DFT results

## fluorinated monoclinic ZrO2(-111), with 18.0 F per nm², reaction Zr(C2H5)2* + 2 F* → Zr vacancy + ZrF2(C2H5)2(g) at a top Zr atom (originally bonded to 6 F; already out on the surface, 6.4 Å from its lattice site), in a rebuilt form of the surface, 1.33 nm² cell
HSE06-D3(BJ)//r²SCAN+rVV10 results
remark: not checked against measurements; the surface has many rebuilt forms, and lower ones may exist; the surface is metastable, as it has a lower form
etch product desorption energy: 2.47 eV

## β-phase ZrF<sub>4</sub>(100) with a single added ZrF<sub>4</sub> unit, reaction Zr(OiPr)2* + 2 F* → ZrF2(OiPr)2(g) at the added Zr atom (originally bonded to 6 F), surface unit cell of 1.54 nm²
RPBE//r²SCAN+rVV10 results
remark: not checked against measurements; a state may be metastable
etch product desorption energy: -0.41 eV

## α-AlF<sub>3</sub>(01-12) with one extra AlF<sub>3</sub> formula unit, reaction Al(tfac)* + 2 F* → AlF2(tfac)(g) (tfac = trifluoroacetylacetonate) at the added Al atom (originally bonded to 5 F), surface unit cell of 1.92 nm²
r²SCAN+rVV10 results
remark: not checked against measurements; a state may be metastable
etch product desorption energy: 3.03 eV